Computed values

Calculations on a Si vacancy near the interface of SiO2 on 4H-SiC(11-20) (2.2 Å past interface 2 into 4H-SiC, position bonded to 4 carbon atoms) with HSE06 hybrid DFT (remark: one site in one model; the defect moves or rebonds away from this site; this method missed its lab check) yield a C-13 A_iso for the atom with the most unpaired spin in the -1 charge state of 115.6 MHz.